Calculated properties

1. La₂InTe (No. 225): DFT (r2SCAN) density 6.87 g/cm³, energy above competing phases 350 meV/atom, cohesive energy 4.04 eV/atom, states at Fermi level 1.18 per eV per atom
2. Mn₃P (No. 82): DFT (r2SCAN) energy of formation -0.39 eV/atom
3. Sc2MgZn3 (P4/mmm), (103) surface: DFT (r2SCAN) surface energy 1.26 J/m2
4. Mg₃NiO₄ (No. 166): hybrid DFT (HSE06) energy of formation -2.47 eV/atom
5. Ta₂Ni₃Si (No. 194), wavelength: 633, thickness: 10: PBEsol, for the best-conducting or the mean polarisation (remark: above a zero of ε1 at 1.76 eV that is too damped to count) energy of the lowest plasmon for the best-conducting or the mean polarisation 7.75 eV
6. Y₃Pd₄ (No. 148): phonons alone in r2SCAN, at 300 K mean free path of electrons at 300 K 8.1 nm
7. Pb₂TeBr₂ (No. 62): HSEsol energy of formation -0.74 eV/atom
8. D019 YAl₃: DFT (r2SCAN) computed band gap 0.00 eV
9. Al2(CN2)3 (R-3c): DFT (r2SCAN) lattice thermal conductivity along a at 300 K by the Boltzmann equation in r2SCAN 12.83 W/(m K), lattice thermal conductivity along b at 300 K by the Boltzmann equation in r2SCAN 12.83 W/(m K), lattice thermal conductivity along c at 300 K by the Boltzmann equation in r2SCAN 19.02 W/(m K), free path beyond which half of the heat is carried at 300 K by the Boltzmann equation in r2SCAN 30.7 nm, mean lattice thermal conductivity with one isotope of each element at 300 K by the Boltzmann equation in r2SCAN 14.90 W/(m K), share of the heat-carrying phonons' scattering that is by four-phonon collisions at 300 K by the Boltzmann equation in r2SCAN 14.2 %
10. Cu₂SiSe₃ (No. 9): r2SCANh, of the electrons alone, at long wavelengths birefringence 0.136, refractive index 2.923
11. Ga₄TeSe₃ (No. 8): r2SCAN+rVV10 lowest optical vibration at Γ 54 cm⁻¹, highest vibration at Γ, with the longitudinal shift 302 cm⁻¹, static permittivity across the layers 6.48
12. CaNiF₆ (No. 148): QSGW computed band gap 7.65 eV